First-principles data

| Crystal | Space group | System | Functional | Remark | Result |
|---|---|---|---|---|---|
| wurtzite gallium nitride | - | Cl dopant on a N site, charge state +2 | r2SCAN meta-GGA | - | mean Bader charge on 4 Ga atoms at 2.4 Å from the defect centre 1.58 e; mean Bader charge on 9 N atoms at 3.2 Å from the defect centre -1.60 e; mean Bader charge on 3 N atoms at 3.3 Å from the defect centre -1.60 e |
| zinc-blende GaAs | F-43m | B on Ga's site next to O on As's site, charge +1 | r2SCAN meta-GGA | - | QTAIM charge of a single Ga atom 2.3 Å away from the defect centre 0.92 e; mean Bader charge on 2 As atoms at 2.9 Å from the defect centre -0.55 e; QTAIM charge of a single As atom 3.4 Å away from the defect centre -0.59 e; mean Bader charge on 2 Ga atoms at 3.6 Å from the defect centre 0.64 e; mean Bader charge on 2 As atoms at 3.7 Å from the defect centre -0.66 e; mean Bader charge on 2 Ga atoms at 3.9 Å from the defect centre 0.65 e |
| beta-Ga2O3 | C2/m | Ge on Ga's site next to interstitial O, charge +1, on the Ga site with 6 O at 1.94 to 2.08 Å and the O site with 3 Ga at 1.84 to 1.94 Å | r2SCAN meta-GGA | - | QTAIM charge of a single Ga atom 2.8 Å away from the defect centre 1.93 e; QTAIM charge of a single Ga atom 3.0 Å away from the defect centre 2.00 e; QTAIM charge of a single Ga atom 3.1 Å away from the defect centre 1.93 e; mean Bader charge on 2 O atoms at 3.1 Å from the defect centre -1.28 e; QTAIM charge of a single O atom 3.2 Å away from the defect centre -1.30 e; QTAIM charge of a single Ga atom 3.5 Å away from the defect centre 2.00 e |
| bare a-InGaZnO4 | - | surface Ga atom (bonded to 5 O; 4.1 Å below the adsorbate-free surface's top heavy atom) beside reacted GaMe3 (split into C2H6Ga (on O) and CH3 (on Ga)), surface coverage 0.86 nm⁻² | r2SCAN on r2SCAN+rVV10 geometries | one small patch, and a learned potential made the glass; other products may be lower | ground-state Bader charge of Ga 1.91 e; Bader charge on core-ionised Ga, counting the hole's positive charge 2.26 e |